{"compound": "W(CO)6 on a Si(100)-(2×1) slab whose dimer atoms each carry one F", "system": "coverage 0.85 per nm², intact", "method": "rev-vdW-DF2//r2SCAN+rVV10", "remark": "not checked against measurements", "adsorption energy, defined as E(adsorbate/surface) − E(surface) − E(free adsorbate) [eV]": -0.51}
{"compound": "hydrogen interstitial close to the amorphous La2O3/amorphous SiO2 interface", "system": "2.8 Å into the amorphous La2O3 from interface 1, bonded to 1 La + 1 O at charge +1, bonded to 4 La at charge -1", "method": "r2SCAN", "remark": "one site in one model; the H stays a proton, with its electrons on the stack's own atoms; not converged with the cell's size; its depth differs with its charge; the same calculation in HSE06 missed its lab check", "Hubbard U of the defect level, U_eff, with q = 0 as the middle charge state [eV]": -1.82}
{"compound": "bilayer of GaSe-type Ga2SSe (Se-Ga-Ga-S from the bottom) on HfS2 in AbC AccA stacking", "system": "sites lettered from the bottom, anions in capitals, strained to a common lattice", "method": "optB86b-vdW", "remark": "not checked against measurements", "valence band edge Ev relative to the vacuum above the top surface [eV]": -6.256, "energy of the conduction band bottom with the top-side vacuum level set to zero [eV]": -5.471}
{"compound": "HfO2:Sc (6.25 cat%) in the monoclinic P21/c phase with compensating V_O on 1.56% of sites", "system": "clamped to the polar phase's (001) plane at +3% biaxial strain, in its own lowest orientation, one quasi-random Hf30Sc2O63 cell", "method": "r2SCAN", "remark": "not checked against measurements", "film energy relative to the polar orthorhombic phase (Pca2_1) film [meV per formula unit]": -125.4}
{"compound": "WF6/GaN(10-10)-(OH,H) with one OH on every top Ga and one H on every top N", "system": "coverage 1.01 per nm², reacted: WOF6 (with O from the surface, on Ga)", "method": "HSE06-D3//r2SCAN+rVV10", "remark": "not checked against measurements; other products may be lower", "reactive adsorption energy relative to the gas-phase molecule (negative = exothermic) [eV]": -1.41}
{"compound": "aqueous cleavage of the Si-O bond of SiH2(SiH3)-OH (a cluster model of silicon) by OH⁻", "system": "3 further explicit waters, etchant at 1 mol/L, associative path", "method": "ωB97M-V/SMD//B3LYP-D4", "remark": "this method missed its lab check", "free energy of activation ΔG_act (25 °C, max. rise from reactants or any prior minimum) [kJ/mol]": 50.4, "log10 of the Eyring rate constant per bond (s⁻¹) at 25 °C and 1 M etchant": 4.0, "log k2 (Eyring, per bond, k2 in M⁻¹ s⁻¹, 25 °C, infinite dilution)": 5.7}
{"compound": "amorphous SiO2 with 4.1 OH/nm²", "system": "band of the bend of OH bonded to Si (mixed with the Si-O stretch of OH bonded to Si; the 2nd highest in wavenumber of 3 such; one mode per cell) at the reacting site before the step O-H* + (O)2Hf(NEtMe)2* → (O)3Hf(NEtMe)* + HNEtMe (earlier: Hf(NEtMe)4 binds at O-H and loses NEtMe as HNEtMe, then the grafted group loses NEtMe as HNEtMe to another O-H), 1.5 nm² cell", "method": "r2SCAN+rVV10", "remark": "not checked against measurements; one small patch, and a learned potential made the glass", "IIR per cell (E ⊥ surface) [km/mol]": 1.3}
{"compound": "(0001) surface of β-Si3N4 bearing 6.0 NH2 and 6.0 NH per square nanometer", "system": "band of the symmetric Si-C stretch of CH3 bonded to Si (mixed with the symmetric Si-N stretch of NH bonded to two Si; 2 modes per cell) at the reacting site after the step N-H* + SiMe3(NMe2) → N-SiMe2(NMe2)* + CH4, 1.5 nm² cell", "method": "rev-vdW-DF2", "remark": "not checked against measurements; the product may have lower forms", "IIR per cell (E ⊥ surface) [km/mol]": 3.9}
{"compound": "InGaZnO4", "space_group": "R3m", "system": "(0001) surface, cation-ordered R3m structure, 17.2 Å slab, relaxed in the 1×1 cell, cut between atomic planes 1.96 Å apart, with O outermost on one side and Ga and O on the other", "method": "r2SCAN", "remark": "a lower structure may be missing; may depend on the slab's thickness", "electron work function (on the side cut with O outermost) [eV]": 7.12, "electron work function (on the side cut with Ga and O outermost) [eV]": 3.15}
{"compound": "surface reaction HCOOH_ads → CHOH_ads + O_ads on Ru(0001) with 9.8 × 10¹⁴ cm⁻² of preadsorbed O", "system": "1.02 nm² cell", "method": "harmonic transition-state theory on rev-vdW-DF2", "remark": "this method missed its lab check on clean surfaces' barriers; the barrier may be too high, as the path starts above the reactants' lowest state", "log₁₀ of the forward rate constant kf (s⁻¹) at 200 °C": -2.2, "log₁₀ of the forward rate constant kf (s⁻¹) at 300 °C": 0.2, "log₁₀ of the forward rate constant kf (s⁻¹) at 400 °C": 2.0, "300 °C reverse rate constant per site at unit coverages, log10(k/s⁻¹)": 5.7, "log10 of the reactive sticking probability at 300 °C, assuming no blocking by the layer": -9.0}
{"compound": "4H-SiC", "system": "pair made of substitutional gallium on the silicon site and substitutional vanadium on the silicon site, in its lowest form at each charge", "method": "HSE06", "remark": "not checked against measurements", "relaxation volume ΔV_rel of the 0 charge state [Å3]": 6.1, "formation energy sensitivity to equibiaxial tensile strain in the (001) plane for the defect with charge 0, ∂E_form/∂ε [meV/%]": -197, "dE_f/dε for uniaxial stress ∥ [100] (ε > 0 in tension, q = 0, min. over orientations) [meV/%]": -84, "dE_f/dε for uniaxial stress ∥ [100] (ε > 0 in tension, q = 0, max. over orientations) [meV/%]": -75}
{"compound": "heterostructure of monolayer ZrS2 on polar monolayer CuGaP2Se6", "system": "√3×√3 on 1×1 cells, rotated by 30°, the polar layer strained to fit, as the polar layer's dipole switches from away from ZrS2 to toward it", "method": "r2SCAN+rVV10", "remark": "not checked against measurements", "change in total energy per unit area [meV/Å²]": -1.19, "change in the vacuum electrostatic potential offset V_top − V_bottom [V]": 0.668, "valence-band offset shift Δ[Ev(ZrS2) − Ev(polar layer)] [eV]": -0.296, "conduction-band offset shift Δ[Ec(ZrS2) − Ec(polar layer)] [eV]": -0.332, "change in the site-averaged electrostatic potential difference (ZrS2 minus polar layer) [V]": 0.320}
{"compound": "zinc-blende InP", "space_group": "F-43m", "system": "Sb on In's site, in its lowest form at each charge", "method": "r2SCAN", "relaxation volume for q = +2, EF at the VBM [Å3]": 6.5, "relaxation volume ΔV_rel of the +2 charge state, Fermi energy at the conduction band edge [Å3]": 33.9, "linear strain dependence of the formation energy under in-plane biaxial tension on (001), defect charge +2, Fermi level pinned at the valence band edge [meV/%]": -25, "linear coefficient of E_f(ε) for uniaxial stress in the [110] direction, ε > 0 in tension, charge state +2, εF at the VBM [meV/%]": -13}
{"compound": "MgZn7Se8", "space_group": "F-43m", "system": "substitutional silicon on the selenium site (Si_{Se}), an ordered alloy, on the 16e site with 4 Zn neighbours at a mean 2.47 Å", "method": "r2SCAN with HSE06 band edges", "remark": "may be too deep", "E_ZPL (electron capture, initial charge +2) [eV]": 1.83, "lattice relaxation energy for electron capture by the +2 charge state [eV]": 1.71, "average phonon energy for electron capture in charge state +2 [meV]": 14, "lower-bound Huang-Rhys factor for capture of an electron by the defect with charge +2": 118.4, "classical barrier for nonradiative electron capture in the +2 charge state [eV]": 0.00}
{"compound": "alpha-GeSe", "system": "nitrogen interstitial (N_{i})", "method": "DD-RSH-CAM", "remark": "a lower state may be missing; this method missed its lab check", "ε(-/+) − Ev [eV]": 0.24}
{"compound": "γ-InSe", "system": "manganese interstitial (Mn_{i})", "method": "DD-RSH-CAM", "nearest-neighbour distance dNN of Mn (neighbour: Se), charge +2 [Å]": 2.75, "nearest-neighbour distance dNN of Mn (neighbour: Se), charge 0 [Å]": 2.51}
{"compound": "interstitial Cu at the Σ5 (310)[001] symmetric tilt grain boundary in rock-salt TiN", "system": "one solute atom per 0.57 nm²", "method": "PBEsol", "remark": "not checked against measurements", "change in ideal work of separation per segregant atom, Rice-Wang thermodynamic model, segregant at its most favourable site on either fracture surface (negative if embrittling) [eV]": -0.76}
{"compound": "AlN(10-10) terminated by Al–NH2 and N–H groups (one per surface Al and N, respectively)", "system": "reaction N-H* + N-Ti(NH2)3* → (N)2Ti(NH2)2* + NH3 (condensation; following N-H* + TiCl4 → N-TiCl3* + HCl and then N-TiCl3* + NH3 → N-TiCl2(NH2)* + HCl and then N-TiCl2(NH2)* + NH3 → N-TiCl(NH2)2* + HCl and then N-TiCl(NH2)2* + NH3 → N-Ti(NH2)3* + HCl; the grafted Ti is bonded to one NH and one NH2 of the surface), 0.93 nm² cell", "method": "r2SCAN+rVV10", "ΔE_ZPE for the activation barrier [eV]": -0.06, "ZPE change from reactants to separated products [eV]": -0.07}
{"compound": "Sn on Ru's site in amorphous Ru46W28N26", "system": "mean over sites", "method": "RPBE on r2SCAN geometries", "remark": "not checked against measurements; a learned potential made the glass; only 2 sites gave a value", "E_sub (vs. bulk Sn and bulk Ru) [eV]": 0.15}
{"compound": "TiSi", "space_group": "Pnma", "system": "platinum diffusion via vacancies, on Ti's site, paired with a vacancy of Ti, axes b < c < a, rich limits set by the pure elements or spontaneous vacancies, ignoring other compounds", "method": "RPBE on r2SCAN geometries", "remark": "the same calculation in r2SCAN missed its lab check; diffusion in real samples may be far faster", "diffusion activation energy at the equilibrium vacancy concentration under Ti-rich conditions [eV]": 5.66, "diffusion activation energy at the equilibrium vacancy concentration under Si-rich conditions [eV]": 4.19}
{"compound": "oxygen vacancy near the SiO2/Ge(001) interface", "system": "0.5 Å into the amorphous SiO2 from interface 1, total charge 0, reaction: Si-Ge + H2 → Si-H + H-Ge", "method": "r2SCAN+rVV10", "remark": "one path at one site in one model; an end point may not be fully relaxed; may include a change elsewhere in the stack; the path dips below its start; the reactants have a lower arrangement; not checked against measurements", "ΔE_rxn [eV]": -0.68}
{"compound": "zinc-blende GaSb", "system": "silicon–vacancy defect pair (Si_{Sb}–V_{Sb}), charge +2, Cs symmetry, atom: the defect's Si, with 4 Ga as neighbours", "method": "r2SCAN", "Einstein wavenumber ν̃_E in the stiffest direction with the remaining atoms held fixed [cm-1]": 345, "middle principal Einstein frequency of the atom with the rest of the lattice held fixed [cm-1]": 333, "single-atom vibrational frequency in the softest direction with all other atoms frozen [cm-1]": 282}
{"compound": "H-covered Ge(100)-p(2×1) with all dimers doubly occupied (one H per dimer Ge)", "system": "surface Ge atom (bonded to 3 O of the adsorbate; 2.4 Å above the adsorbate-free surface's top heavy atom) beside reacted RuO4 (split into GeHO3Ru (with GeH from the slab, on Ge) and O (on Ge)), coverage 0.78 per nm²", "method": "r2SCAN on r2SCAN+rVV10 geometries", "remark": "other products may be lower", "ground-state partial charge on Ge from Bader analysis [e]": 1.27, "Bader atomic charge q(Ge) in the core-hole final state, hole charge counted [e]": 1.70}
{"compound": "gallium interstitial close to the amorphous Al2O3/amorphous InGa3Zn2O8 interface", "system": "5.2 Å into the amorphous Al2O3 from interface 2, bonded to 4 O at charge +3, bonded to 1 O at charge +1", "method": "HSE06", "remark": "one site in one model; one charge is only metastable; this method missed its lab check; includes rebonding", "unrelaxed trap level (+1 → +2, initial-state geometry) above the valence band top of amorphous InGa3Zn2O8 [eV]": 0.75, "lattice relaxation energy following the vertical +1 → +2 transition [eV]": 2.31, "configuration-coordinate difference ΔQ between the +2 and +1 charge states [amu^½ Å]": 10.0}